Calculated properties

According to PBEsol on HSE06 geometries, C on N's site next to C on N's site in BN (space group F-43m) (charge -1, spin 1/2, about C2v symmetry, nucleus: B with 2 N at 1.55 Å and 2 C at 1.62 Å, 1.62 Å from the atom with the most spin) has a ¹¹B isotropic HFCC of -11.0 MHz, an A_dip(¹¹B) (A∥ = A_iso + 2A_dip) of 13.1 MHz, a ¹¹B nuclear quadrupole coupling eQV_zz/h of -0.53 MHz and a local spin population from Voronoi analysis of 0.116 electrons.